Simulation summary

In2Te5(I) (space group Cc) | r2SCAN+rVV10 | elastic constant C11 48.8 GPa | elastic constant C12 13.6 GPa | elastic constant C13 11.4 GPa | elastic constant C22 32.2 GPa | elastic constant C23 9.1 GPa | elastic constant C33 28.3 GPa
orthorhombic Ga2SrB2O7 (space group Cmcm) | r²SCAN | elastic constant C44 21.2 GPa | elastic constant C55 22.0 GPa | elastic constant C66 75.7 GPa
monoclinic In5Rh2Mg4 (space group P2/m) | r²SCAN | elastic constant C11 94.9 GPa | elastic constant C12 39.7 GPa | elastic constant C13 45.9 GPa | elastic constant C22 92.9 GPa | elastic constant C23 35.5 GPa | elastic constant C33 91.6 GPa
monoclinic Ta6AlC3S6 (space group C2/m) | r²SCAN | elastic constant C11 289 GPa | elastic constant C12 71.0 GPa | elastic constant C13 74.2 GPa | elastic constant C22 287 GPa | elastic constant C23 73.7 GPa | elastic constant C33 190 GPa
tetragonal Pd2TaMg (space group P4/mmm) | r²SCAN | elastic constant C11 263 GPa | elastic constant C12 77.5 GPa | elastic constant C13 114 GPa | elastic constant C33 191 GPa | elastic constant C44 93.1 GPa | elastic constant C66 39.9 GPa
Sc2Co3Ga (space group R-3m) | r²SCAN | elastic constant C11 239 GPa | elastic constant C12 97.5 GPa | elastic constant C13 65.3 GPa | elastic constant C33 195 GPa | elastic constant C44 47.5 GPa | elastic constant C14 10.1 GPa
orthorhombic Al2GaRhSc3Ge2 (space group Amm2) | r²SCAN | elastic constant C11 211 GPa | elastic constant C12 70.6 GPa | elastic constant C13 74.2 GPa | elastic constant C22 202 GPa | elastic constant C23 56.4 GPa | elastic constant C33 200 GPa
Ba2Ag5Zn5 (space group Amm2) | r²SCAN | elastic constant C11 85.0 GPa | elastic constant C12 38.3 GPa | elastic constant C13 47.8 GPa | elastic constant C22 80.9 GPa | elastic constant C23 40.8 GPa | elastic constant C33 85.5 GPa
orthorhombic Pt2PdB (space group Cmcm) | r²SCAN | elastic constant C44 36.1 GPa | elastic constant C55 57.7 GPa | elastic constant C66 97.8 GPa
trechmannite (AgAsS2) | r²SCAN | elastic constant C15 0.5 GPa
tetragonal PtS (space group P4_2/mmc) | r²SCAN | elastic constant C11 215 GPa | elastic constant C12 57.8 GPa | elastic constant C13 127 GPa | elastic constant C33 323 GPa | elastic constant C44 29.2 GPa | elastic constant C66 12.4 GPa
tetragonal BiCa2Ba2SbO (space group I4mm) | r2SCAN+rVV10 | elastic constant C11 83.8 GPa | elastic constant C12 34.2 GPa | elastic constant C13 20.7 GPa | elastic constant C33 76.9 GPa | elastic constant C44 20.6 GPa | elastic constant C66 54.7 GPa